DFT results

Crystal  Case  Theory  Remark  Result
reaction Ti(CH3CH(CH2)CH3)(N(CH3)2)2Cl* → Ti(CH3C(CH2)CH3)(N(CH3)2)2Cl* + H* on Al-terminated γ-TiAl(110)  -  rev-vdW-DF2  this method missed its lab check; further bonds break past the saddle  activation energy from the adsorbed reactant 1.26 eV
CH3C(C)CH2(a) → CH3C(C)CH(a) + H(a) on the Ru(10-11) facet  -  optB88-vdW//rev-vdW-DF2  the same calculation in rev-vdW-DF2 missed its lab check  activation energy from the adsorbed reactant 0.34 eV
reaction AlH(N(CH3)2)2* → Al(N(CH3)2)2* + H* on Al/Rh-terminated RhAl(110)  -  optB88-vdW//rev-vdW-DF2  the same calculation in rev-vdW-DF2 missed its lab check  activation energy from the adsorbed reactant 0.24 eV; apparent activation energy relative to the gas-phase reactant -3.10 eV
the reaction MoO2Cl2* → MoO2Cl* + Cl* on Mo(110) precovered with 10.7 NH per nm²  1.12 nm² cell  rev-vdW-DF2  this method missed its lab check on clean surfaces' barriers; the layer rearranges into a higher form than its reference, and a lower one may exist; only an estimate, as no saddle converged  activation energy from the adsorbed reactant 0.85 eV; apparent activation energy relative to the gas-phase reactant -1.88 eV; coverage-induced shift of the transition-state energy from its clean-surface value, both relative to the gas phase 2.61 eV
HI* → H* + I* on Si-terminated TaSi2(10-12)  -  RPBE//rev-vdW-DF2  -  activation energy from the adsorbed reactant 0.09 eV; apparent activation energy relative to the gas-phase reactant 0.13 eV
*AlH(CH3)2 → *Al(CH3)2 + *H on the Al/Ir-terminated IrAl(110) facet  -  r²SCAN+rVV10//rev-vdW-DF2  the same calculation in rev-vdW-DF2 missed its lab check; a bond is so stretched that an adsorbate may be little more than its pieces; it probably has a faster way to split  activation energy from the adsorbed reactant 0.34 eV
CH3CH2CH2(a) → CH3CHCH2(a) + H(a) on the Ir(111) facet  -  rev-vdW-DF2  this method missed its lab check  activation energy from the adsorbed reactant 0.37 eV
CH4* → CH3* + H* step on the Si-terminated RhSi(011) slab (MnP prototype, axes b < a < c)  -  r²SCAN+rVV10//rev-vdW-DF2  the same calculation in rev-vdW-DF2 missed its lab check  activation energy from the adsorbed reactant 1.13 eV; apparent activation energy relative to the gas-phase reactant 0.95 eV
*HCHO → *HCO + *H on the Co/Si-terminated CoSi2(110) facet  -  r²SCAN+rVV10//rev-vdW-DF2  the same calculation in rev-vdW-DF2 missed its lab check  activation energy from the adsorbed reactant 0.88 eV; apparent activation energy relative to the gas-phase reactant -1.30 eV
breakup of surface-bound CH3CCH3 into surface-bound CH3CCH2 and H fragments on (021)-oriented, Si-terminated C49 TiSi2 (crystal axes chosen so that a < c < b)  -  rev-vdW-DF2  this method missed its lab check  activation energy from the adsorbed reactant 0.49 eV
splitting of chemisorbed NbBr3 into adsorbed NbBr2 and a bromine adatom on Si-terminated NbSi2(10-12)  -  r²SCAN+rVV10//rev-vdW-DF2  the same calculation in rev-vdW-DF2 missed its lab check; the surface itself rearranges  activation energy from the adsorbed reactant 0.56 eV
reaction Me-amd* → CH3NC(CH3)NCH2* + H* on Ni(111)  Me-amd: N,N'-dimethylacetamidinate  rev-vdW-DF2  this method missed its lab check  activation energy from the adsorbed reactant 0.55 eV
reaction EtCpH* → (EtCp)* + H* on Al/Co-terminated CoAl(110)  EtCpH: 1-ethylcyclopentadiene  optB88-vdW//rev-vdW-DF2  the same calculation in rev-vdW-DF2 missed its lab check  activation energy from the adsorbed reactant 0.59 eV; apparent activation energy relative to the gas-phase reactant -1.24 eV
Mo(NH3)F4* decomposition to Mo(NH2)F4* + H* over Mo/N-terminated β-Mo2N(001)  -  r²SCAN+rVV10//rev-vdW-DF2  the same calculation in rev-vdW-DF2 missed its lab check; may include the slab's own magnetism  activation energy from the adsorbed reactant 1.15 eV
elementary step SiCl3CH3* → CH3* + SiCl3* on Si-terminated PtSi(011) (b < a < c setting)  -  optB88-vdW//rev-vdW-DF2  the same calculation in rev-vdW-DF2 missed its lab check  activation energy from the adsorbed reactant 1.73 eV; apparent activation energy relative to the gas-phase reactant 1.20 eV
reaction Al(N(CH3)2)2(EtCp)* → Al(N(CH3)2)(EtCp)* + N(CH3)2* on Al/Ni-terminated NiAl(110)  -  RPBE//rev-vdW-DF2  -  activation energy from the adsorbed reactant 0.57 eV; apparent activation energy relative to the gas-phase reactant 0.25 eV
reaction WH(Cp)* → W(Cp)* + H* on W(110)  -  rev-vdW-DF2  this method missed its lab check  activation energy from the adsorbed reactant 0.52 eV
scission of HCO* into CO* and H* on the (100) face of the δ phase of Ni2Si terminated by Ni (axes b < a < c)  -  RPBE//rev-vdW-DF2  -  activation energy from the adsorbed reactant 0.70 eV
SiC* ⟶ C* + Si* on RuAl(100) with Al termination  -  optB88-vdW//rev-vdW-DF2  the same calculation in rev-vdW-DF2 missed its lab check  activation energy from the adsorbed reactant 0.97 eV
splitting of chemisorbed TiCl2 into adsorbed TiCl and a chlorine adatom on Al-terminated Al3Ti(110)  -  rev-vdW-DF2  this method missed its lab check  activation energy from the adsorbed reactant 0.84 eV
elementary step SiH3N(CH3)2* → SiH2N(CH3)2* + H* on NiSi(111) (Ni/Si termination, CH2CHCH2 precoverage 1.7 nm⁻²)  1.16 nm² cell  RPBE//rev-vdW-DF2  an adsorbed state may be short-lived; the reactant is unbound in this method, so this means little  activation energy from the adsorbed reactant 0.06 eV
surface reaction CH3CCHCCH_ads → CH3CCH_ads + CHC_ads on NiSi2(111), Si termination  -  r²SCAN+rVV10//rev-vdW-DF2  the same calculation in rev-vdW-DF2 missed its lab check  activation energy from the adsorbed reactant 2.10 eV
cyclo[CH(SiI2)CHCHCHCH]* -> (Cp)* + SiI2* on Co/Si-terminated CoSi(100)  -  rev-vdW-DF2  this method missed its lab check; a bond is so stretched that an adsorbate may be little more than its pieces; the barrier may be far too high, as the path may not begin at the reactant's lowest pose  activation energy from the adsorbed reactant 1.01 eV
reaction Ta(CH3C(CH2)(CH3)N)(N(CH3)2)3* → Ta(N(CH3)2)3* + CH3C(CH2)(CH3)N* on Al-terminated Al3Ta(110)  -  r²SCAN+rVV10//rev-vdW-DF2  the same calculation in rev-vdW-DF2 missed its lab check  activation energy from the adsorbed reactant 2.36 eV
CH3NHCHCH2(a) → CH3NHCCH2(a) + H(a) on the Co(0001) facet  -  r²SCAN+rVV10//rev-vdW-DF2  the same calculation in rev-vdW-DF2 missed its lab check  activation energy from the adsorbed reactant 0.55 eV; apparent activation energy relative to the gas-phase reactant -1.08 eV
reaction (Cp)* → cyclo[CCHCHCHCH]* + H* on Si-terminated tetragonal MoSi2(112)  -  RPBE//rev-vdW-DF2  the surface itself rearranges  activation energy from the adsorbed reactant 1.42 eV
the reaction cyclo[CCCHCHCH]* → CCHCHCHC* on Sc/Si-terminated ScSi(010) (axes c < a < b)  -  RPBE//rev-vdW-DF2  -  activation energy from the adsorbed reactant 1.06 eV
scission of surface-bound CH3N(C)CH into surface-bound CH3NCH and a carbon adatom on Rh(111)  -  optB88-vdW//rev-vdW-DF2  the same calculation in rev-vdW-DF2 missed its lab check  activation energy from the adsorbed reactant 0.81 eV
surface reaction CH3NH_ads → CH3_ads + NH_ads on Mo5Si3(110), Si termination  -  r²SCAN+rVV10//rev-vdW-DF2  the same calculation in rev-vdW-DF2 missed its lab check  activation energy from the adsorbed reactant 2.56 eV
reaction Al(C2H5)* → Al* + C2H5* on Al/Sc-terminated Al3Sc(111) precovered with 13.8 Al per nm²  1.16 nm² cell  rev-vdW-DF2  this method missed its lab check on clean surfaces' barriers; the saddle has no imaginary mode on a rigid slab  activation energy from the adsorbed reactant 0.78 eV; ETS − E(separately adsorbed products) 0.45 eV; coverage-induced shift of the transition-state energy from its clean-surface value, both relative to the gas phase -0.11 eV
RuSi(110) (CsCl type, Ru/Si-terminated): cyclo[C(CH2CH3)(SiI2)CHCHCHCH]* → cyclo[C(CH2CH3)(SiI)CHCHCHCH]* + I*  -  rev-vdW-DF2  this method missed its lab check  activation energy from the adsorbed reactant 0.18 eV
the reaction CNH* → CN* + H* on Hf/N-terminated HfN(100)  -  RPBE//rev-vdW-DF2  the program warned about an electronic state  activation energy from the adsorbed reactant 0.78 eV